Simulation summary

## Cs5AuO2Te in P4/mmm, +1.5% uniaxial strain along [001]
ωB97X results
theoretical min. direct gap: 6.248 eV
median energy of optical transitions: 11.93 eV